Simulation summary

- In₃GaSe₄ (P3m1), neutral vacant In site (site 3 of 3), 32-atom cell, chemical potentials of the pure elements: SevenNet-0 (machine-learned potential) (remark: doubtful: it includes the strain energy of another functional's geometry) E_form 1.54 eV
- AgTeSe₂ (I4/mmm): PET-OMAD-S (machine-learned potential) E_f -0.02 eV/atom
- Ge3Si3C2 (R3m), neutral Ge vacancy (next to 1 C), 32-atom cell: PBEsol maximum displacement of a host atom from its unrelaxed position 0.559 Å
- PtCu2 (P21/m), (100) surface, 8.9 Å film: PBEsol D(E) averaged from about 0.2 eV below to about 0.2 eV above E_F 0.469 states/eV per atom
- In₂AlGaSn₈P₄ (P6̄m2): PBEsol bulk modulus 55 GPa
- CdZnSeTe (Cm), neutral vacant Se site (next to 3 Cd and 1 Zn), supercell of 24 atoms: r2SCAN mean outward NN displacement Δr around the defect -0.213 Å, maximum displacement of a host atom from its unrelaxed position 0.928 Å
- LaRu₂Si₂ (I4/mmm): PBE D(E) averaged from about 0.4 eV below to about 0.4 eV above E_F 0.496 states/eV per atom
- RhCo (P6₃/mmc): PBEsol (remark: without LO-TO splitting) highest-frequency Γ mode without LO–TO splitting 275 1/cm
- Cs2S3 (Cmc21), (100) surface, 15.7 Å film: vdW-DF-C09 electron affinity χ 2.39 eV
- In₃Al₂GaN₆ (Cm): PBEsol effective mass of electrons 0.10 m_e
- Mn₂FeSn (Ama2), (100) surface plane, thickness t = 6.3 Å: PBEsol WF 4.47 eV
- Hf₂TiSnS₈ (Cm), ultrathin sheet, 2-layer-thick film: PET-OMat-S+D3(BJ) (machine-learned potential) cleaving energy 0.41 J/m^2